DFT results

We ran ωB97X-D3(BJ) on gaseous Ti(NEt2)2 (name: bis(diethylamido)titanium) and found that its zero-point energy EZP is 7.551 eV. We ran ωB97X-D3(BJ) on gaseous AsBr2⁺ (singlet, cation of: arsenic dibromide) and found that its zero-point energy EZP is 0.054 eV. When gaseous VCl3(OEt)⁻ (triplet, anion of: trichloro(ethoxo)vanadium) is calculated with ωB97X-D3(BJ), the zero-point energy EZP is 2.013 eV. We ran ωB97X-D3(BJ) on gaseous ZrBr2⁺ (doublet, cation of: zirconium dibromide) and found that its zero-point energy EZP is 0.047 eV. We ran ωB97X-D3(BJ) on gaseous Te(NH2)2⁻ (doublet, anion of: diamidotellurium) and found that its zero-point energy EZP is 1.326 eV, its ω_min (harmonic) is 135 cm⁻¹ and its maximum harmonic vibrational wavenumber is 3574 cm⁻¹. When gaseous PH2(OSiMe3)⁻ (doublet, anion of: (trimethylsiloxy)phosphine) is calculated with ωB97X-D3(BJ) (remark: the ion is at best metastable), the zero-point energy EZP is 3.525 eV. When gaseous Ru(CO)4(PMe3)⁻ (doublet, anion of: tetracarbonyl(trimethylphosphine)ruthenium) is calculated with ωB97X-D3(BJ) (remark: the ion is at best metastable), the zero-point energy EZP is 3.993 eV. When gaseous IrFCl2⁻ (doublet, anion of: dichlorofluoroiridium) is calculated with ωB97X-D3(BJ), the zero-point energy EZP is 0.104 eV. We ran ωB97X-D3(BJ) on gaseous Si(OMe)2(OEt) (name: ethoxodimethoxosilicon) and found that its zero-point energy EZP is 4.278 eV. When gaseous AlCl2(OMe)⁺ (doublet, cation of: dichloro(methoxo)aluminium) is calculated with ωB97X-D3(BJ), the zero-point energy EZP is 1.146 eV, the ω_min (harmonic) is 47 cm⁻¹ and the maximum harmonic vibrational wavenumber is 3185 cm⁻¹. We ran ωB97X-D3(BJ) on gaseous Mn(MeCp)(CO)3 (name: tricarbonyl(methylcyclopentadienyl)manganese) and found that its zero-point energy EZP is 3.830 eV. We ran ωB97X-D3(BJ) on gaseous RuH (name: ruthenium monohydride) and found that its zero-point energy EZP is 0.117 eV and its harmonic vibrational frequency is 1887 cm⁻¹.